Q: What does r²SCAN+U give for MnAsO₄ (manganese(III) arsenate) [#14]?
A: The magnetic moment is 0.67 μB/atom.